Q: What does r2SCAN meta-GGA give for the (100) surface of CaIr2GaSi (space group P4/nmm) (4.1 Å film)?
A: The E_surf is 1.57 J m-2.

Q: What does TASK give for the (1 0 0) UOS surface (space group P4/nmm) (9.4 Å film)?
A: The largest single-site spin moment (m_max) is 2.249 μ_B.

Task: estimate the DFT (PBEsol) result for Hf2Ta3Nb2C7 (space group I4mm).
Answer: stiffness matrix element C33 697.9 GPa, stiffness matrix element C44 183.4 GPa and Poisson's ratio from the Hill-averaged bulk and shear moduli 0.213

Task: estimate the PBEsol+D3(BJ) result for the (0 1 0) CdAs2 surface (space group Pna21) (8.5 Å film) (remark: doubtful: it includes the strain energy of another functional's geometry).
Answer: E_surf 0.90 J m-2

Q: What does DFT (PBEsol) give for the (1 0 1) CoCu8 surface (space group I4/mmm) (9.7 Å film)?
A: The E_surf is 2.07 J m-2.

Q: What does HSE06 hybrid DFT give for a neutral Se vacancy (site 5 of 5) in MgZn6Se5Te2 (space group R3m) (42-atom cell)?
A: The mean radial displacement of the defect's first coordination shell (positive outward) is -0.233 Å and the largest displacement magnitude among host-lattice atoms is 0.688 Å.

Q: What does EAM (force field) give for NiAl5 (space group P4/mmm)?
A: The Hill-averaged shear modulus GH is 34.82 GPa, the polycrystalline Young's modulus (Hill) is 93.29 GPa, the stiffness matrix element C11 is 139.3 GPa, the stiffness matrix element C12 is 69.36 GPa, the stiffness matrix element C13 is 87.72 GPa and the stiffness matrix element C33 is 107.2 GPa.

Q: What does HSEsol give for Hf5ZrC4N2 (space group P3m1)?
A: The D(E) averaged from about 0.4 eV below to about 0.4 eV above EF is 0.137 states/eV per atom.

Q: What does DFT (PBEsol) give for a neutral N vacancy (V(N)) (next to 3 Hf and 3 Ti) in Hf2Ti2N3 (space group P-1) (35-atom cell, from the pure elements)?
A: The formation energy is 3.99 eV.

Q: What does HSE06 hybrid DFT give for a Ni dopant on an Au site (Ni(Au)) in MgYAuCu (space group F-43m) (1 in 8)?
A: The ΔE_sub is 1.20 eV.

Task: estimate the MS-PBEl result for Ca4ZnCdSi2 (space group P4/mmm) (remark: doubtful: it includes the strain energy of another functional's geometry).
Answer: energy of mixing ΔE_mix (reference states: Ca2ZnSi and Ca2CdSi, both in space group Fm-3m) 0.486 meV/atom

Task: estimate the DFT-LDA result for a Hg dopant on an Au site (Hg(Au)) in Pd2NiAu (space group P4/mmm) (1 in 8) (remark: doubtful: the average over energy may be far from the value at the Fermi level itself, and can even change the other way).
Answer: spin polarisation near the Fermi level -40.23 %